Simulation summary

The reaction HfCp(NMe2)3 → Hf(C5H5)(NMe2)2* + NMe2* (HfCp(NMe2)3 = (cyclopentadienyl)tris(dimethylamido)hafnium) at a full inhibitor layer of 1,3-dimethylimidazol-2-ylidene (bound by IMe → C5H7N2* + ½ H2; 3.8 per nm²), less one molecule per cell, on bare Ru(0001) surface (cell footprint 1.57 nm²) was studied in optB88-vdW//r2SCAN+rVV10 (remark: not checked against measurements; a product has no bond to the surface, and might desorb), where its reaction energy from the separated reactants to the adsorbed products equals 0.75 eV.
Within r2SCAN+rVV10//rev-vdW-DF2, the BH₃ + Cl → BH₂ + HCl reaction with all species adsorbed on Mo(321) (remark: not checked against measurements) is found to have a reaction energy at infinite separation of the adsorbed species of 2.27 eV.